r2SCAN+rVV10 run on triclinic RbHg2RuBr8 (#2) finished: m_e* at 3° from [1−11] = 3.9 m₀, m_e* at 6° from [1−1−1] = 9.0 m₀, m_e* at 16° from [110] = 17 m₀
r2SCAN run on monoclinic BaTa2N4 (#9) finished: effective mass of electrons along the crystallographic b axis = 1.3 m₀, electron mass in a direction 21° away from the perpendicular to the b–c plane = 1.8 m₀, effective mass of electrons at an angle of 21° to the crystallographic c axis = 3.6 m₀
r2SCAN run on trigonal Ag2InGaO4 (#164) finished: ab-plane effective electron mass = 0.39 m₀, electron effective mass m_e* along the c direction = 0.26 m₀
r2SCAN+U run on rhombohedral YFeF6 (#148) finished: ab-plane effective electron mass = 41 m₀
r2SCAN run on tetragonal SrMg2H6 (#123) finished: ab-plane effective electron mass = 0.46 m₀, electron effective mass m_e* along the c direction = 0.54 m₀
r2SCAN+U run on messelite Ca2Fe(PO4)2·2H2O finished: effective mass of electrons along the crystallographic b axis = 23 m₀
r2SCAN+rVV10 run on monoclinic C10H10Br2Cl6N2Sn (#14) finished: m_e* at 4° from the ab-plane normal = 1.4 m₀, m_e* (4° from [100]) = 2.6 m₀, effective mass of electrons along the crystallographic b axis = 4.6 m₀
r2SCAN run on tetragonal LiAg2PSe4 (#82) finished: ab-plane effective electron mass = 0.23 m₀, electron effective mass m_e* along the c direction = 0.26 m₀
r2SCAN+rVV10 run on Cs3PrTm2Se6 (C2/m) finished: m_e* at 2° from the ab-plane normal = 0.57 m₀, electron effective mass perpendicular to that direction = 0.44 m₀
r2SCAN+rVV10 run on orthorhombic Rb2HgBrCl3 (#71) finished: effective mass of electrons along the crystallographic b axis = 0.44 m₀, a-axis electron effective mass = 0.49 m₀, electron effective mass m_e* along the c direction = 1.4 m₀
r2SCAN+rVV10 run on monoclinic C10H16O3 (#4) finished: effective mass of electrons along the crystallographic b axis = 7.8 m₀, m_e* (⊥ bc) = 21 m₀
r2SCAN+U run on orthorhombic cobalt(III) phosphate (#63) finished: a-axis electron effective mass = 4.8 m₀, electron effective mass m_e* along the c direction = 24 m₀, effective mass of electrons along the crystallographic b axis = 29 m₀
r2SCAN+U run on monoclinic NaNdFeWO6 (#4) finished: effective mass of electrons along the crystallographic b axis = 9.1 m₀, m_e* at 8° from the ab-plane normal = 11 m₀, m_e* (8° from [100]) = 20 m₀
r2SCAN+rVV10 run on monoclinic PtGeSeS2 (#12) finished: effective mass of electrons along the crystallographic b axis = 0.35 m₀, m_e* at 17° from [101] = 0.43 m₀, m_e* at 8° from [10−1] = 0.57 m₀
r2SCAN+rVV10 run on C6HCl6N (Pbcm) finished: effective mass of electrons along the crystallographic b axis = 1.9 m₀, a-axis electron effective mass = 20 m₀, electron effective mass m_e* along the c direction = 21 m₀
r2SCAN+rVV10 run on CuN4H12I4 (C2/m) finished: m_e* at 28° from [101] = 1.0 m₀, effective mass of electrons along the crystallographic b axis = 30 m₀
r2SCAN run on orthorhombic cesium nitridotrioxoosmate(VIII) (#62) finished: effective mass of electrons along the crystallographic b axis = 3.0 m₀, electron effective mass m_e* along the c direction = 3.4 m₀, a-axis electron effective mass = 4.6 m₀
r2SCAN run on K2BaTa2O7 (I4/mmm) finished: ab-plane effective electron mass = 0.32 m₀
r2SCAN run on hexagonal Mg8ZnN6 (#193) finished: ab-plane effective electron mass = 0.21 m₀, electron effective mass m_e* along the c direction = 0.19 m₀
r2SCAN run on orthorhombic KGaOS (#26) finished: a-axis electron effective mass = 0.22 m₀, effective mass of electrons along the crystallographic b axis = 0.41 m₀, electron effective mass m_e* along the c direction = 0.48 m₀
r2SCAN run on Li2O2 (P-6m2) finished: ab-plane effective electron mass = 4.3 m₀, electron effective mass m_e* along the c direction = 0.26 m₀
r2SCAN+rVV10 run on rhombohedral Rb3Tm3ThTe8 (#166) finished: ab-plane effective electron mass = 0.64 m₀, electron effective mass m_e* along the c direction = 0.91 m₀
r2SCAN run on rhombohedral lanthanum sesquioxide (#148) finished: ab-plane effective electron mass = 0.76 m₀, electron effective mass m_e* along the c direction = 0.56 m₀
r2SCAN run on Na5Nd4Ge4O16F (I-4) finished: ab-plane effective electron mass = 0.47 m₀, electron effective mass m_e* along the c direction = 0.48 m₀